Computed values

a (001)-oriented CoAl2 surface in P2/m (6.3 Å film) was studied in DFT-PBE, where its E_vac − E_F equals 4.41 eV. Within rev-vdW-DF2, a Bi-on-Sb substitution (site 1 of 2) in hexagonal GST-147 in P-3m1 (1 in 16) is found to have a calculated HOMO-LUMO gap of 0.128 eV. PtPdZn2 in Pmmm was studied in PET-MAD-S 1.6 (machine-learned potential), where its V/N equals 14.0 Å³ per atom. A two-dimensional (2D) nanosheet of HfZrSeS3 was studied in HSE06@PBE, where its E_vac − E_VBM equals 6.54 eV. Within DFT-PBE, the (11-20) surface of Ba2ScCAs in P-6m2 (8.3 Å film) is found to have a surface energy σ of 0.17 J/m^2. Within DFT-PBE, a neutral N vacancy defect (next to 6 Sc) in Sc3InN4 in Pm-3m (32-atom cell, from the pure elements) is found to have a formation enthalpy of 3.70 eV. Within MACE-MPA-0 (machine-learned potential), a Ga-on-Cd substitution (site 3 of 3) in Cd3ZnS2Se2 in Pm (1 in 12) is found to have a ΔE_sub of 0.51 eV. a (010)-oriented TaNbP2 surface in Pc (14.1 Å film) was studied in PET-OMat-S (machine-learned potential), where its surface energy σ equals 2.23 J/m^2. Within HSEsol, HfTiSiGeO8 in I-4m2 (remark: doubtful: it includes the strain energy of another functional's geometry) is found to have an energy of mixing ΔE_mix (reference states: HfTiSi2O8 and HfTiGe2O8, both in space group I-4m2) of -4.712 meV per atom. Within DFT (LDA), Sc3In5BAl3N12 in P31m is found to have a V/N of 12.6 Å³ per atom. Within DFT-PBEsol, the (010) surface of TiNbO4 in Cmmm (6.8 Å film) is found to have an average nearest-neighbor distance of 1.909 Å, a film thickness t from the outermost nuclear positions of 6.211 Å and a closest atom–atom distance of 1.857 Å. A two-dimensional (2D) nanosheet of CdI2-type hafnium diselenide (3 layers) was studied in PBE+D3(BJ), where its E_vac − E_VBM equals 5.43 eV.